Computed values

Within r²SCAN+rVV10, α-In2Se3-type monolayer In2Se2Te (Se-In-Se-In-Te, bottom to top) (coherent reversal path at constant lattice, polar (tetrahedral site at bottom) form) (remark: not checked against measurements; rough, as the gap is nearly or fully closed) is found to have a polarization switching barrier starting from the polar form of 68.35 meV per 5-atom cell and a switching barrier back from the reversed form of 70.29 meV per 5-atom cell.

Within PBEsol, an α-In2Se3-type monolayer of GaInSSe2 (Se-Ga-S-In-Se from the bottom) (the polar form is the one with its fourfold metal below, uniform polarization reversal at fixed lattice) (remark: not checked against measurements) is found to have a polarization switching barrier starting from the polar form of 491.36 meV per 5-atom cell and a switching barrier back from the reversed form of 9.32 meV per 5-atom cell.